Calculated properties

vacancy-compensated Gd-doped Pca2₁ HfO2, Gd on 6.25% of cation sites and vacancies on 1.56% of O sites, (111) layer, +2% biaxial strain, one quasi-random Hf30Gd2O63 structure, lowest polarization-inversion path found with no constraint on the path, 32 formula units; r2SCAN+rVV10 (remark: 4f levels left out); volume per cation at the transition state 33.94 Å^3; calculated energy gap (at the transition state) 3.85 eV
Y-substituted AlN (layered hexagonal, no buckling allowed, 8.33 cation% Y in total, packed plane by plane into adjoining basal planes), σ = 0, Al44Y4N48 supercell; r2SCAN+rVV10; V per cation 20.65 Å^3; c-to-a ratio 1.259
antipolar orthorhombic (Pbca) ZrO2, clamped to the polar phase's (011) plane at -3% biaxial strain, in its own lowest orientation; r2SCAN+rVV10; V per cation 32.66 Å^3; (σxx + σyy)/2 with z along the plane normal, tensile positive -12.0 GPa
zinc-blende-type Zn0.67Mg0.33O alloyed with Al, with cation-site fractions of 12.5% Al and 6.25% compensating vacancies, stress-free, Zn23Mg16Al6O48 SQS supercell, one configuration; r2SCAN+rVV10; V per cation 22.95 Å^3
zb-AlN:B,La with B on 12.5% and La on 12.5% of cation sites, stress-free, Al36B6La6N48 SQS supercell, one configuration; r2SCAN+rVV10; V per cation 22.03 Å^3
polar orthorhombic (Pca21) Hf0.5Zr0.5O2 with Ce on 12.5% of the cation sites, (001) film at +2% biaxial strain, one quasi-random Hf14Zr14Ce4O64 cell, lowest unconstrained path found for polarization reversal in 32 formula units; r2SCAN+rVV10; volume per cation at the transition state 35.65 Å^3; calculated energy gap (at the transition state) 2.28 eV
vacancy-compensated Ca-doped Pca2₁ HfO2, Ca on 6.25% of cation sites and vacancies on 3.12% of O sites, (111) layer under equibiaxial strain of 0%, one Hf30Ca2O62 special quasi-random cell, domain-wall-free polarization reversal through the tetragonal phase; r2SCAN+rVV10 (remark: the tetragonal structure is distorted); volume per cation at the transition state 33.68 Å^3; calculated energy gap (at the transition state) 4.24 eV
Ti:Hf0.5Zr0.5O2 in the non-polar Pbcn phase, 12.5% Ti on cation sites, in-plane cell vectors of the polar phase's (111) plane scaled by +2% biaxial strain, own orientation of lowest energy, one special quasi-random Hf14Zr14Ti4O64 cell; r2SCAN+rVV10; V per cation 35.21 Å^3; (σxx + σyy)/2 with z along the plane normal, tensile positive 2.6 GPa
zinc blende GaN with Sr on 4.17% of the cation sites and Ti on 4.17% of the cation sites, stress-free, one quasi-random Ga44Sr2Ti2N48 cell; r2SCAN+rVV10; V per cation 23.33 Å^3
Pca21 ZrO2 with N replacing 1.56% of the anions and H replacing 1.56% of the anions, zero stress, Zr32O62NH supercell, homogeneous polarization switching via the tetragonal phase; r2SCAN+rVV10; volume per cation at the transition state 33.94 Å^3; calculated energy gap (at the transition state) 4.19 eV
polar orthorhombic (Pca21) HfO2 with Lu on 6.25% of the cation sites and compensating vacancies on 1.56% of the O sites, (001) film at -2% biaxial strain, one quasi-random Hf30Lu2O63 cell; r2SCAN+rVV10; V per cation 32.48 Å^3; mean polar displacement of the anions from their fluorite sites 0.285 Å; (σxx + σyy)/2 with z along the plane normal, tensile positive -10.1 GPa
cation-codoped polar orthorhombic HfO2 containing Ba (3.12% of cation sites) and Ta (6.25% of cation sites), σ = 0, Hf29Ta2BaO64 SQS (one configuration), lowest path found for P reversal of 32 f.u., no constraint on the path; r2SCAN+rVV10; volume per cation at the transition state 33.47 Å^3; calculated energy gap (at the transition state) 4.05 eV